First-principles data

Within LAK on r²SCAN geometries, an O atom (bonded to 2 In and 2 Zn; 3.17 Å from the defect) at an O vacancy holding one H (charge +1; as H on metal; the missing O was bonded to 1 In and 2 Zn; nearest metals Zn at 2.0 Å, In at 2.1 Å, Zn at 2.3 Å, Ga at 2.8 Å and Ga at 3.0 Å) in a-InGaZnO₄ (remark: such values missed their lab check; a learned potential made the glass) is found to have a C_Q(¹⁷O) of 3.07 MHz.